Simulation summary

At the DFT (PBEsol) level, TaBa3N3 (#63) shows a harmonic mean of the directional hole effective masses of 0.596 m₀.